DFT results

C6H22Br4N2Sn (P-1), at 1 GPa by vdW-DF-cx => hole effective mass (harmonic mean over directions) 2.291 m_0
AgTlBr2Cl2 (Cm) by rev-vdW-DF2 => hole effective mass (harmonic mean over directions) 1.218 m_0
tetragonal Pb2SnSiP4 (I-4) by GLLB-SC => hole effective mass (harmonic mean over directions) 0.526 m_0
monoclinic C13H10N4S5 (C2) by rVV10 => hole effective mass (harmonic mean over directions) 3.708 m_0
rhombohedral Zn3Y2O6 (R3m) by PBEsol (remark: doubtful) => hole effective mass (harmonic mean over directions) 1.538 m_0
Mg2Cd3ZnO6 (P2/m), -1% uniaxial strain along [010] by PBEsol (remark: doubtful: the gap is so narrow that the bands may be inverted) => hole effective mass (harmonic mean over directions) 0.761 m_0
trigonal HgInTeI (P3m1) by r2SCAN+D3(BJ) => hole effective mass (harmonic mean over directions) 0.346 m_0
triclinic C14H12Cl6Si2 (P-1), at a pressure of 0.5 GPa by LDA (remark: doubtful) => hole effective mass (harmonic mean over directions) 5.012 m_0
rhombohedral C4Cl6 (R-3m), at a pressure of 4.5 GPa by rVV10 => hole effective mass (harmonic mean over directions) 1.130 m_0
monoclinic Sc5In2N7 (C2/m), C2/m atomic arrangement with 38% mixed pairs by vdW-DF-cx => hole effective mass (harmonic mean over directions) 0.843 m_0
C6H6AlIO2 (P-1), at 2 GPa by AK13 (remark: doubtful) => hole effective mass (harmonic mean over directions) 3.018 m_0
rhombohedral Ag3HfF7 (R3m) by HSE06 (remark: doubtful) => hole effective mass (harmonic mean over directions) 3.996 m_0